Simulation summary

CoCuBi2O6 (No. 14); r2SCAN+U+rVV10; mean atomic volume: 12.4 Å^3/atom
FeCuAc2O6 (No. 148); r2SCAN+U; formation energy per atom: -2.58 eV atom⁻¹
NiSbO3 (R-3), start: HSE06; spin-polarised G₀W₀@HSE06; HSE06+G0W0 offset of the lowest empty d level above the conduction band minimum: 2.33 eV
Al6Mn6NbSi8 (No. 139); r2SCAN; modulus of elasticity in shear: 148 GPa; Young's modulus: 350 GPa